Computed values

| Formula | Space group | System | Functional | Remark | Result | measured |
|---|---|---|---|---|---|---|
| BaAl2Si2O8 | P-3 | - | the RPA on formation and cohesion (on r²SCAN's orbitals) | - | formation energy by the RPA -3.33 eV per atom; cohesive energy by the RPA 6.16 eV per atom | BaAl2Si2O8 (phase not stated): formation enthalpy -4222.1 kJ/mol (298 K) |
| K2Mn7Fe4O20(OH)2 | C2/m | - | r²SCAN+U | - | net moment 0.30 μB per atom | - |
| Mg4In2O6(O2) | P1 | - | DFT-r2SCAN | - | calculated least direct gap 1.50 eV | - |
| Ni$_{3}$GaAl$_{3}$ intermetallic | Ia$\bar{3}$d, No. 230 | - | DFT-r2SCAN | - | density 5.98 g/cm³; energy above competing phases 16 meV/atom; cohesive energy 4.53 eV/atom; states at Fermi level 0.33 per eV per atom | - |
| B1 Fe3 Mn3 Si2 | P$\bar{6}$2m, No. 189 | j: 0.64, double counting: fixed, bands: r2scan, kelvin: 600 | r²SCAN+DMFT at 600 K with J = 0.64 eV and a fixed double counting, paramagnetic | - | paramagnet's gap by DMFT 0.0 eV; paramagnet's largest lasting local moment along one axis by DMFT 1.78 μB; largest instantaneous local moment along one axis by DMFT 2.46 μB | - |
| Re$_{3}$Fe$_{4}$Pd intermetallic | P$\bar{6}$m2, No. 187 | - | DFT-r2SCAN | - | volume 13.4 Å³ per atom | - |
| VNi$_{3}$P$_{3}$ (vanadium nickel phosphide) | Cm, No. 8 | - | r²SCAN+rVV10 | - | density 6.29 g/cm³; energy above competing phases 48 meV/atom; cohesive energy 4.93 eV/atom; states at Fermi level 0.44 per eV per atom | - |
| ScFe$_{2}$Sn intermetallic | Fm$\bar{3}$m, No. 225 | spin polarization neglected | DFT-r2SCAN | - | density 7.85 g/cm³; cohesive energy 4.01 eV/atom; states at Fermi level 1.359 per eV per atom | - |
| magnesium sulphide | P4$_{2}$/mnm, No. 136 | - | DFT-r2SCAN | - | energy of formation -1.63 eV per atom | MgS (niningerite, Fm-3m): formation enthalpy -348 kJ/mol, or -1.8 eV/atom (298.15 K) |
| Ag2 Mg1 Se4 Si1 | I$\bar{4}$, No. 82 | - | HSEsol | - | net moment 0.00 μB per atom | - |
| WMoTe4 | P-6m2 | - | DFT-r2SCAN | - | calculated least direct gap 0.93 eV | - |
| CrAgAl2 | P4/nmm | - | DFT-r2SCAN | - | density 5.64 g/cm³; energy above competing phases 142 meV/atom; cohesive energy 3.41 eV/atom; states at Fermi level 0.44 per eV per atom | - |
| TiCrGe | I4/mmm | - | DFT-r2SCAN | - | density 6.27 g/cm³; energy above competing phases 14 meV/atom; cohesive energy 4.46 eV/atom; states at Fermi level 0.51 per eV per atom | - |
| tungsten mononitride | P6$_{3}$mc, No. 186 | - | DFT-r2SCAN | - | energy of formation -0.27 eV per atom | WN (phase not stated): formation enthalpy -24 kJ/mol, or -0.124 eV/atom |
| YMg3AsP2 | Pnma | - | r²SCAN+rVV10 | - | density 3.14 g/cm³; energy above competing phases 79 meV/atom; cohesive energy 3.88 eV/atom | - |
| Mo$_{5}$Se$_{8}$ (molybdenum selenide) | R3m, No. 160 | - | r²SCAN+rVV10 | - | volume 21.7 Å³ per atom | - |
| SrPdBi2 | I4/mmm | no spin | DFT-r2SCAN | - | energy of formation -0.65 eV per atom | - |
| Co$_{4}$Ge$_{5}$ (cobalt germanide) | P$\bar{4}$c2, No. 116 | spin polarization neglected | DFT-r2SCAN | - | calculated band gap 0.00 eV | - |
| MnAl2 | I4/mmm | double counting: fixed, bands: pbesol, kelvin: 600 | PBEsol+DMFT at 600 K with a fixed double counting | - | magnetic ions' share of the states at the poorer edge of the gap by DMFT, taken as 0 if there is no gap or a wide band sets it 0.00 %; mean lasting moment of the Mn atoms by DMFT 1.48 μB | - |
| Ti$_{4}$MnCo$_{3}$ intermetallic | Im$\bar{3}$m, No. 229 | - | DFT-r2SCAN | - | energy of formation -0.34 eV per atom | - |
| V$_{2}$AuGe (vanadium gold germanide) | C2/c, No. 15 | - | DFT-r2SCAN | - | largest atomic moment 2.02 μB; magnetisation 0.00 T; size of the spin polarisation at Fermi level 0.00 % | - |
| Bi1 Mo1 Sb1 Se5 | P1, No. 1 | - | r²SCAN+rVV10 | - | density 6.23 g/cm³ | - |
| Ba$_{10}$Ni$_{5}$O$_{17}$ (barium nickel oxide) | C2/m, No. 12 | - | DFT-r2SCAN | the magnetic order is undecided | largest atomic moment 1.20 μB; magnetisation 0.12 T; size of the spin polarisation at Fermi level 79 %; lead of parallel spins over the best other order 0.0 meV per magnetic atom | - |
| Cr2InAs3 | Pmm2 | - | r²SCAN+rVV10 | - | density 6.05 g/cm³; energy above competing phases 70 meV/atom; cohesive energy 3.54 eV/atom; states at Fermi level 0.13 per eV per atom | - |